| Compound | Symmetry | Case | Method | Remark | Result |
|---|---|---|---|---|---|
| AgMnSe₄SnZn | C2, #5 | - | PBEsol+DMFT | - | calculated energy gap 0.00 eV |
| Ag₂Ca₂Ge₂La | - | (11-20) slab, thickness: approx. 11 Å, indexing: ordered cell, substitution: Au for outermost Ag | GGA-PBEsol | - | calculated energy gap 0.00 eV |
| layered LiO₂Rh | R-3m, #166 | - | GGA-PBEsol | - | calculated direct gap Eg,dir 1.420 eV |
| BaMgO₈Ru₂ | I-4, #82 | - | PBEsol+DMFT | - | largest long-lived d-shell local moment in the paramagnetic state 1.174 μ_B; max. instantaneous d moment 1.904 μ_B |
| Rb2YScS4 | P-3m1 | (11-20) surface, 5.9 Å film | r²SCAN | - | E_surf 0.67 J/m^2 |
| AgCu₃Si₄Zr₂ | C222, #21 | - | r²SCAN | - | ΔEf -0.39 eV atom⁻¹ |
| Pd₄SiSr | Pmma, #51 | - | MS0 | - | near-Fermi-level density of states (DOS, window half-width ≈ 0.4 eV) 0.343 states/eV per atom |
| Bi₂F₁₂Mg | P-1, #2 | atomically thin sheet, thickness of 2 layers | r2SCAN+D3(BJ) | - | electron affinity 7.75 eV |
| Hf2PtS6 | P-3m1 | As substituting for S (site 3 of 3), 1 in 24 | HSE06+D3(BJ) | - | calculated ε(lowest unoccupied) − ε(highest occupied) 0.000 eV |
| (001) EuHfS₃ surface | Pnma, #62 | d_slab = 12.9 Å | r²SCAN | - | highest spin magnetic moment among all atomic sites 6.854 μ_B |
| Al₃N₈Sc₅ | P4mm, #99 | neutral vacant scandium site (VSc) (site 1 of 4), 32-atom supercell, elemental reference states | rSCAN | doubtful: it includes the strain energy of another functional's geometry | defect formation enthalpy ΔHf 9.75 eV |
| Ta4CoP | P4/mcc | - | HSEsol | - | near-Fermi-level density of states (DOS, window half-width ≈ 0.4 eV) 0.433 states/eV per atom |